Simulation summary

compound; space group; system; functional; remark; emission width at 300 K (hole capture at charge -1) [eV]
Li2GeF6; P42/mnm; As on Ge's site; r2SCAN with HSE06 band edges; further charges may be stable; 0.91